Calculated properties

Hf3ZrC2 (C2/m)
functional: r2SCAN
formation energy per atom: -0.79 eV per atom